Computed values

P diffusion along the coincidence interface of Ir(111) with N-terminated TiN(111), matched at 16:13 surface cells, rotated by 13.9°, TiN strained by 0.8% and 0.8% by GGA-PBEsol (remark: the same calculation in r2SCAN missed its lab check; an idealized interface) => relative stability of substitutional P (energy above the lowest-energy P state there) 0.12 eV, E(P_Ir + V_Ir pair) − E(most stable P state there) 1.01 eV, interstitial or interstitialcy P defect energy, with the most stable P state there as zero 0.00 eV
P diffusion along the Σ9 (114)[1-10] symmetric tilt grain boundary in bcc Mo by RPBE (remark: the same calculation in r2SCAN missed its lab check) => relative stability of substitutional P (energy above the lowest-energy P state there) 0.00 eV, interstitial or interstitialcy P defect energy, with the most stable P state there as zero 0.12 eV